{"formula": "LaMnPdSi2", "sg": "I-4m2", "xc": "r2SCAN", "plasma energy [eV]": 3.82, "root-mean-square Fermi velocity [×10⁵ m/s]": 5.88, "ρλ [×10⁻¹⁶ Ω m²]": 21.6, "minimum plasma frequency [eV]": 3.53, "ωp,max [eV]": 4.34, "ρ × λ (best axis) [×10⁻¹⁶ Ω m²]": 17.2}